First-principles data

orthorhombic Rh2GeAs (Pmn21); r2SCAN meta-GGA; absorption cross section per unit volume of a small sphere in water from 400 to 700 nm: 10 μm²/μm³; absorption cross section per unit volume of a small sphere in water from 700 to 1350 nm: 3.0 μm²/μm³
Co3Ni7 (C2/m); r2SCAN meta-GGA; average volume per atom: 10.6 Å³ per atom
orthorhombic Ca3CuAu6Ge4 (Imm2); r2SCAN meta-GGA; R at λ = 450 nm: 53 %; R at λ = 550 nm: 51 %; R at λ = 633 nm: 54 %; R at λ = 650 nm: 54 %
C4H9NO2S (P-1); r²SCAN+rVV10; me*: 4.50 m₀
tetragonal Sr3MgZn2 (P4/mmm); r2SCAN meta-GGA; free-carrier plasma frequency: 4.30 eV; root mean square (RMS) electron velocity on the Fermi surface: 5.59 ×10⁵ m/s; product of resistivity and mean free path: 16.8 ×10⁻¹⁶ Ω m²; smallest principal plasma frequency: 4.23 eV; ωp,max: 4.33 eV; product of resistivity and electron mean free path along the most favourable axis: 15.9 ×10⁻¹⁶ Ω m²
orthorhombic Sr3Mo2N6 (Imm2); r²SCAN shifted to the HSE06 gap; long-wavelength index of refraction: 2.60; high-frequency dielectric constant: 6.74; refractive index n (λ = 589 nm): 2.86; static electronic birefringence: 0.196; refractive-index anisotropy at 589 nm: 0.347; threshold energy for direct absorption of 1 per micrometer: 2.38 eV
Sr2Pd3SnAs4 (P-4m2); r2SCAN meta-GGA; 4d orbital population per Pd atom (occupied states): 9.3; Pd 4d-band center vs. EF (occupied states): -3.38 eV; 5s orbital population per Sn atom (occupied states): 1.5; Sn 5s-band center vs. EF (occupied states): -7.40 eV; 5p orbital population per Sn atom (occupied states): 2.4; 4s orbital population per As atom (occupied states): 1.7
tetragonal MgTi2Ir2CuGa2 (P-4m2); r2SCAN meta-GGA; DOS(EF) (with SOC): 0.57 per eV per atom
monoclinic Na3Ag2SbO6 (C2/m); r2SCAN meta-GGA; 2p orbital population per O atom (occupied states): 5.1; occupied O 2p band center relative to the valence band maximum: -2.85 eV
Sr8In2Ge (C2/m); r2SCAN meta-GGA; electric field gradient Vzz at In: -9.09 ×10²¹ V/m²; quadrupole asymmetry parameter for indium: 0.72; In quadrupolar coupling constant CQ (absolute value): 170 MHz; highest NQR transition frequency for In: 27.1 MHz; electric field gradient Vzz at Ge: -3.72 ×10²¹ V/m²; quadrupole asymmetry parameter for germanium: 0.53
tetragonal Sr5MgZn4 (P4/mmm); r2SCAN meta-GGA (remark: metallic, and in good metals electrons carry most of the heat); B/G: 1.51; longitudinal sound velocity: 3.54 km/s; shear wave velocity: 2.10 km/s; average elastic wave velocity vm: 2.32 km/s; Debye temperature TD: 221 K; κL,min: 0.44 W m-1 K-1
monoclinic La6SiSb2Se3 (C2/m); r²SCAN+rVV10; DOS(EF) (with SOC): 0.35 per eV per atom
monoclinic RbCoRhSe3 (P21/m); r2SCAN meta-GGA; average Bader volume of Rb: 28.3 Å3; average Bader volume of Co: 12.6 Å3; average Bader volume of Rh: 15.6 Å3; average Bader volume of Se: 29.3 Å3
cubic Zn2TiO4 (Fd-3m); HSE06 hybrid DFT; calculated direct gap Eg^dir: 5.33 eV; calculated electronic band gap Eg with SOC included: 5.15 eV [experiment: optical gap = 3.44 eV (cubic inverse spinel, direct Tauc plot, phase assigned within multiphase powder, diffuse reflectance Tauc plot), optical gap = 3.56 eV (cubic inverse spinel, direct Tauc plot, phase assigned within multiphase powder, diffuse reflectance Tauc plot)]
MgTiRhIr (F-43m); r2SCAN meta-GGA; N_3d(EF) of Ti in states/(eV·Ti atom): 0.066; N_4d(EF) of Rh in states/(eV·Rh atom): 0.076; N_5d(EF) of Ir in states/(eV·Ir atom): 0.062
orthorhombic Na2CuVF7 (Pnma); r²SCAN+U; average Na Bader charge: 0.92 e; average Cu Bader charge: 1.41 e; average V Bader charge: 2.14 e; average F Bader charge: -0.77 e